Calculated properties

## Pd-Cu compound Pd₂Cu₇ (space group P-31m, No. 162), (11-20)-oriented surface, slab thickness = 4.5 Å
DFT-HSE06 results
remark: doubtful
workfunction: 4.53 eV

## Zr-Bi compound ZrBi (space group P2₁3, No. 198)
DFT-r2SCAN results
cell parameter a: 5.812 angstrom
crystal density: 10.16 g/cm3
avg. NN distance rNN: 3.015 angstrom
shortest interatomic distance d_min: 3.015 angstrom

## zirconium titanium vanadium nitride (ZrTi₆VN₄) (space group Amm2, No. 38), neutral Ti vacancy (Vac_Ti) (site 2 of 3), pure-element reservoirs, 24-atom supercell
DFT-r2SCAN results
energy of formation: 3.76 eV

## MnP-type nickel germanide, (010)-oriented surface, slab thickness = 3.4 Å
DFT-r2SCAN results
avg. NN distance rNN: 2.346 angstrom
film thickness measured between the outermost atomic centers: 2.549 angstrom
shortest interatomic distance d_min: 2.346 angstrom

## Mg2ZnBN3 (space group P63/mmc), As substituting for N (5-fold site), 16.7% As
DFT-r2SCAN results
cell parameter a: 3.616 angstrom
c-axis length: 17.25 angstrom
average distance from the dopant site to its 5 nearest neighbors: 2.424 angstrom
change in cell volume per atom: 15.37 %

## Ru-Ir-Ni-Al compound RuIr₂NiAl₄ (space group P4mm, No. 99), (110)-oriented surface, slab thickness = 4.2 Å
MACE-MPA-0 (machine-learned potential) results
surface energy: 2.07 J m⁻²

## zirconium platinum nickel germanide (Zr₂PtNiGe₄) (space group Pm, No. 6), neutral Pt-on-Ni antisite defect (Pt_Ni), periodic cell with 32 atoms
DFT-PBEsol results
density of electronic states g(E) within roughly 0.4 eV on either side of the Fermi level: 0.457 states/eV per atom

## Ni-Zn-Al compound Ni₂ZnAl₂ (space group P4/mbm, No. 127), Li substitutional on Zn (Li_Zn), 12.5% Li substitution
HSE12s results
density of electronic states g(E) within roughly 0.4 eV on either side of the Fermi level: 0.186 states/eV per atom

## lanthanum cobalt nickel arsenide (LaCoNiAs₂) (space group I-4m2, No. 119), (100)-oriented surface, slab thickness = 8.1 Å
DFT-r2SCAN results
density of electronic states g(E) within roughly 0.2 eV on either side of the Fermi level: 0.493 states/eV per atom
spin polarisation near the Fermi level: 15.64 %
highest spin magnetic moment among all atomic sites: 1.260 μB

## Pt-Cu-Al compound Pt₄CuAl₃ (space group C2/m, No. 12)
DFT-r2SCAN results
cell parameter a: 5.634 angstrom
b: 5.632 angstrom
c-axis length: 7.620 angstrom

## calcium manganese arsenide (CaMn₆As₄) (space group P-6m2, No. 187), neutral Ca-on-As antisite defect (Ca_As) (9-fold site), periodic cell with 33 atoms
DFT (LDA) results
remark: not the ground state
density of electronic states g(E) within roughly 0.4 eV on either side of the Fermi level: 0.787 states/eV per atom
spin polarisation near the Fermi level: -24.12 %

## Ta-Cu-Ga compound Ta₄CuGa (space group P4/mcc, No. 124)
DFT-PBEsol results
density of electronic states g(E) within roughly 0.4 eV on either side of the Fermi level: 0.730 states/eV per atom

## Si7C (space group I-42m), (100) surface, 5.2 Å film
DFT (LDA) results
remark: doubtful: the gap is so narrow that the bands may be crossed or inverted
calculated minimum direct band gap: 0.285 eV

## Co-Pd compound Co₃Pd (space group I4/mmm, No. 139), (100)-oriented surface, slab thickness = 7.2 Å
DFT (LDA) results
remark: doubtful: it includes the strain energy of another functional's geometry
surface energy: 2.78 J m⁻²

## hafnium zirconium niobium nitride (Hf₂ZrNbN₄) (space group R-3m, No. 166)
DFT (LDA) results
density of electronic states g(E) within roughly 0.2 eV on either side of the Fermi level: 0.337 states/eV per atom

## calcium magnesium selenide (Ca₂MgSe₃) (space group Immm, No. 71), (100)-oriented surface, slab thickness = 6.1 Å
PBEsol+D3(BJ) results
remark: doubtful: it includes the strain energy of another functional's geometry
surface energy: 1.22 J m⁻²